First-principles data

Crystal & Symmetry & Case & Method & Calculated band gap [eV] \\
\hline
K2NaHfOF5 & No. 107 & - & HSE & 6.45 \\
C6Cl2N2S4 & No. 14 & at 8 GPa & r2SCAN+D3(BJ) & 0.30 \\
LaYAl2O6 & No. 123 & - & HSE & 4.61 \\
Sn2As2Se5 & No. 164 & P-3m1 order with 14% unlike pairs & HSE & 0.00 \\
AgHgAl2O4 & P-6m2 & - & GGA-PBEsol & 0.00 \\
C8H7BrO2Ru & P-1 & - & optB88-vdW & 2.41 \\
C12H14N2O2S4 & No. 14 & - & r2SCAN+D3(BJ) & 1.52 \\
Rb2LiAuH6 & No. 139 & -0.5% uniaxial strain along [100] & HSE & 3.61 \\
Ti4IrCo & No. 123 & - & vdW-DF & 0.00 \\
Fe3Sn2 & No. 166 & +3% biaxial strain in the (0001) plane & r²SCAN & 0.00 \\
Pb2Nd2ZnW2O12 & No. 148 & - & GGA-PBEsol & 0.41 \\
RuPd4CoSi3 & Amm2 & - & HSE & 0.00 \\
CO2 & No. 136 & - & DD-RSH-CAM & 11.99 \\
Ba2Nb3O8 & No. 12 & - & GGA-PBEsol & 0.00 \\
K2ZrPoO6 & No. 225 & - & SCAN & 0.90 \\
GeH4 & No. 19 & - & evGW0@PBEsol & 9.17 \\